DFT results

pristine copper (111) substrate, F atom (bonded to 2 Cu of the surface) of intact adsorbed IF5, areal coverage of 1.14 per square nanometer
functional: RPBE ΔSCF on r2SCAN+rVV10 geometries
remark: its lab check passed, but had no case like this; partly dissociated, with a bond stretched by over 18%
F 1s BE (vs. E$_F$, one-point calibration to experiment): 682.99 eV

gaseous TiCl4(OMe2), name: tetrachloro(dimethyl ether)titanium
functional: ωB97X-D3(BJ)
vibrational zero-point energy: 2.422 eV

Si–N bond cleavage by F⁻ in the silicon nitride cluster model Si(NH$_2$)F$_2$-N(SiH$_3$)$_2$ in aqueous solution, with 3 extra explicit water molecules and 1 M etchant, via an associative route
functional: LC-ωPBE-D3(BJ)/SMD//B3LYP-D4
remark: this method missed its lab check; in ωB97M-V/SMD it lies below a neighboring minimum, so is no barrier from that side
Gibbs free energy of TS3 (H transfer) relative to the separated reactants at 25 °C: 18.1 kJ/mol

interstitial O in amorphous InGaZnO$_4$ (cooling rate of 3 × 10¹² K/s), at a site where it rests at charge 0 as a peroxide ion, with O bonded to Ga at 2.04 Å, Zn at 2.13 Å, In at 2.27 Å, and O bonded to In at 2.16 Å, In at 2.20 Å
functional: HSE06 (relaxed in HSE06)
remark: a learned potential made the glass; not checked against measurements, and a related check on crystals missed; the RPA puts such levels lower in energy; one site in one model; includes a lasting rearrangement of the glass
transition level (0/2−) below E$_c$: 0.77 eV

Lu-doped anatase TiO$_2$ with 2 Lu substituting for Ti and 1 oxygen vacancy per 12 formula units, most stable configuration found, cell and ions fully relaxed, P1 symmetry, ideal anatase axes (a ≤ b), single-domain response at fixed strain, T = 0 K
functional: DFT (PBEsol)
remark: the same calculation in r2SCAN+rVV10 missed its lab check
minimum eigenvalue of the total (electronic + ionic) dielectric tensor: 20.7
intermediate principal static relative permittivity: 33.0
static relative permittivity ε$_r$ (maximum principal value): 53.8

Si(100)-(2×1), with one H on each dimer atom, band of the umbrella of CH3 bonded to Al (2 modes per cell) at the reacting site after the step Si-H* + AlMe3 → Si-AlMe2* + CH4, 1.2 nm² cell
functional: DFT (PBEsol)
remark: not checked against measurements; the product may have lower forms; rough, from few k-points
in-plane IR intensity per cell (x + y): 20 km/mol

a free-standing (0001) film of 4 cation layers cut from wurtzite (P63mc) ZnO, 2×2 cell, with 2 × (F⁻ added on the positive face and H⁺ added on the negative face) per 36 Å² cell
functional: r2SCAN+rVV10
remark: not checked against measurements
⟨M–O⟩ bond length of 3-coordinated O at the negative polar (P⁻) termination: 1.89 Å
average partial charge (Bader) of O with cation coordination number 3 at the negative polar surface: -1.25 e
average M–(μ_3-OH) bond length at the P− surface: 2.05 Å
mean Bader charge on OH bonded to 3 cations at the negative polar face: -0.65 e

TiN, He in an interstitial position (He$_{i}$), most stable configuration on the diffusion path
functional: RPBE
remark: not checked against measurements
trace of the relaxation volume tensor: 6.7 Å^3

incoming H atom adsorbed on Rh(111) with 7.9 H per nm² already on the surface, simulation cell of 1.01 nm² in the surface plane
functional: rev-vdW-DF2
minimum adsorbate–surface H–Rh distance: 1.84 Å

reaction of Si(NHSiH$_3$)$_3$-NH$_2$ (SiN cluster model) with liquid water to break the Si-N bond, in neat water with 3 additional explicit waters, associative route
functional: ωB97M-V/C-PCM//B3LYP-D4
remark: this method missed its lab check; the change with temperature is unreliable; ωB97M-V's Si-N barriers are far below those from measured etch rates
log10 of the per-bond transition state theory rate in s⁻¹ at 80 °C in pure H2O: -2.6
log10 of the per-bond transition state theory rate in s⁻¹ at 160 °C in pure H2O: -1.4

an adatom of Al on free-standing monolayer 2H-WSe2
functional: dielectric-dependent range-separated hybrid r2SCAN
remark: such values missed their lab check
donor level (+/0) above E$_v$: 1.76 eV
donor level (+/0) below E$_c$: 0.82 eV
vacuum-aligned ε(+1/0): -4.01 eV
acceptor level (0/−) above E$_v$: 2.44 eV
acceptor level (0/−) below E$_c$: 0.14 eV
vacuum-aligned ε(0/-1): -3.33 eV

amorphous multicomponent oxide with In, Ga and Zn cations in a mole ratio of 3:2:1, 14 O atoms (those within 4 Å of the defect) at interstitial H (charge -1; as H on metal; nearest metals Ga at 1.8 Å, In at 2.0 Å, Zn at 2.4 Å, In at 2.5 Å and Ga at 2.8 Å)
functional: r2SCAN meta-GGA
remark: not checked against measurements; a learned potential made the glass; usually not the lowest form at this charge; includes a lasting rearrangement of the glass; without the cell's charged background, about 0.2 eV higher per unit of positive charge
initial-state contribution to the mean oxygen 1s binding-energy shift from the same atoms in the absence of the defect: -0.06 eV

dissociative electron attachment to gas-phase YO(OH) producing YO⁻ and OH
functional: B2GP-PLYP-D3(BJ)//ωB97X-D3(BJ)
remark: not checked against measurements
thermodynamic threshold energy at 0 K: 3.30 eV

the reaction cyclo[CH2CH2CH2CH2CH2]* → cyclo[CH2CH2CH2CH2CH]* + H* on Si-terminated TaSi2(10-12)
functional: RPBE//rev-vdW-DF2
remark: not checked against measurements
reaction energy relative to isolated adsorbed species, without coadsorbate interactions: 0.15 eV

P replacing In near the interface of HfO$_2$ on In-terminated InP(001), 3.6 Å into the InP from interface 1, the upper cation-terminated (001) face of InP against HfO2, at a site bonded to 4 P
functional: HSE06 hybrid DFT
remark: one site in one model; includes a wider rearrangement of the stack; its depth differs with its charge; this method missed its lab check
disproportionation energy U_eff for 2 D^q → D^(q+1) + D^(q−1), q = +1: -0.16 eV

formation of Si(OH)3(NH2) and Si(OH)4 from H2O and Si(OH)3(NHSi(OH)3) in an aqueous medium, non-ionized species at 1 mol·L⁻¹ in pure water, solvent not modeled explicitly
functional: LC-ωPBE-D3(BJ)/SMD//B3LYP-D4
remark: checked against only a few measurements
change in Gibbs energy on reaction at 25 °C: -37.7 kJ/mol

SiC (space group P63mc), Ti on Si's site at the triple Shockley stacking fault (5,3) on (0001), 4H polytype, Zhdanov numbers counted towards the Si face, charge 0, relative to its cubic site in the bulk
functional: r2SCAN (VASP)
remark: not checked against measurements
segregation energy E$_{seg}$ (negative if favorable) in locally cubic stacking, 0.9 Å from the fault center on the anion-face side: 0.085 eV
segregation energy in a hexagonally stacked layer 1.6 Å from the fault centre towards the cation face: 0.103 eV
segregation energy E$_{seg}$ (negative if favorable) in locally cubic stacking, 3.5 Å from the fault center on the anion-face side: 0.091 eV
site energy ΔE in a cubic stacking environment, 4.1 Å from the centre of the planar defect towards the cation-terminated face: 0.008 eV
segregation energy in a hexagonally stacked layer 14.2 Å from the fault centre towards the cation face: 0.110 eV

gas-phase reaction Si(CF3)(NMe2)3 → Si(NMe2)3 + CF3
functional: a collision-limit estimate on PBE0-D3(BJ)
remark: not checked against measurements
log10 of the upper limit to the high-pressure-limit rate constant (s⁻¹) at 200 °C: -20.3
log10 of the upper limit to the high-pressure-limit rate constant (s⁻¹) at 300 °C: -13.3
log10 of the upper limit to the high-pressure-limit rate constant (s⁻¹) at 400 °C: -8.4

bare Ru(0001), full inhibitor layer of ethanethiol (bound by EtSH → C2H5S* + ½ H2), 1.57 nm² cell, 6.3 molecules per nm²
functional: r2SCAN+rVV10
largest opening diameter after removal of the most weakly bound molecule: 0.7 Å
van der Waals surface coverage: 0.98
maximum opening diameter: 0.7 Å
average layer height above the surface, taken at the molecules' uppermost atoms: 5.3 Å

Ge, Se at a substitutional site (Se$_{Ge}$), defect conc. 1E20/cm³, charge 0
functional: HSE06 (partly with r2SCAN force constants) + T-matrix and Boltzmann transport
remark: the same calculation in r2SCAN missed its lab check; rough, as its electronic state depends on the k-points; the force constants are rough
mode-averaged phonon-defect scattering rate at 0.5 THz with only the interatomic force constants (IFCs) perturbed: 0.11 ns⁻¹
mode-averaged phonon-defect scattering rate at 1 THz with only the interatomic force constants (IFCs) perturbed: 2.2 ns⁻¹
mode-averaged phonon-defect scattering rate at 1.5 THz with only the interatomic force constants (IFCs) perturbed: 19 ns⁻¹
mode-averaged phonon-defect scattering rate at 2 THz with only the interatomic force constants (IFCs) perturbed: 73 ns⁻¹
mode-averaged phonon-defect scattering rate at 3 THz with only the interatomic force constants (IFCs) perturbed: 36 ns⁻¹
mode-averaged phonon-defect scattering rate at 4 THz with only the interatomic force constants (IFCs) perturbed: 22 ns⁻¹

the gas-phase dissociative ionization e⁻ + ReO(OH) → Re(OH) + O⁺ + 2 e⁻
functional: CCSD(T)//ωB97X-D3(BJ)
remark: not checked against measurements; some of this molecule's thresholds have a large triples correction
thermodynamic threshold energy at 0 K: 20.18 eV

monoclinic ZrO2 (space group P21/c), Al on Zr's site, charge -1
functional: r2SCAN meta-GGA
Al displacement from the ideal lattice site: 0.26 Å

gaseous AlC6Cl2H11O in the saturated vapor over solid Al2(C6H11O)2Cl4 (C6H11O has SMILES [O-]C1CCCCC1), molecular solid, space group: P-1, formula units per primitive cell: 1
functional: PBE0-D4//rev-vdW-DF2
remark: the same calculation in rev-vdW-DF2 missed its lab check on differences between like compounds; melting and decomposition are ignored; this method overstates metal-organics' vapor pressures, on average over tenfold
vapour-phase mole fraction at the temperature where the vapour pressure reaches 1 Torr: 6.5e-14

alpha-quartz SiO$_2$, Pt in an interstitial position (Pt$_{i}$), charge +1, spin 1/2, about C2 symmetry, nucleus: Si with 4 O at 1.60 to 1.64 Å, 3.28 Å from the atom with the most spin, mean of 2 alike
functional: HSE06 hybrid DFT
remark: the isotropic part lacks core polarization
²⁹Si isotropic hyperfine coupling constant: 2.14 MHz
axial component b of the ²⁹Si hyperfine tensor (A∥ = a + 2b): -0.35 MHz